Calculated properties

With rev-vdW-DF2, we obtain for SiMe3F adsorbed on bare C54-TiSi2(001) (0.64 intact molecules per nm²) (remark: the thin slab distorts; the surface is metastable, as it has a lower form; at best metastable, as a reacted form is lower in r2SCAN+rVV10) a shortest bond from adsorbate F to surface Ti of 2.15 Å.
With r2SCAN+rVV10, we obtain for XeF₂ on NH-terminated TiN(111), with 1 ML NH in the next-layer N sites (coverage 1.08 per nm², reacted: split into Xe (unbound) and 2 × F (on Ti), 2 Xe-F bonds opened) (remark: an idealized termination) a shortest bond from adsorbate F to surface Ti of 1.84 Å.